interstitially incorporated O close to where the SiO₂ film meets the 4H-SiC(112̄0) substrate, 7.4 Å into 4H-SiC from interface 2, bonded to 1 C + 2 Si at charge +2 and to 4 Si at charge -2 by TASK (remark: one site in one model; its depth differs with its charge; the same calculation in HSE06 missed its lab check) → effective correlation energy U_eff at charge state -1 -2.34 eV
B interstitial near the SiO₂/Si(001) interface (model 2), 0.6 Å into the Si from interface 1, bonded to 2 O + 1 Si at charge +1, bonded to 2 O + 1 Si at charge -1 by TASK (remark: one site in one model; includes a wider rearrangement of the stack; not converged with the cell's size; the same calculation in HSE06 missed its lab check) → effective correlation energy U_eff at charge state 0 0.91 eV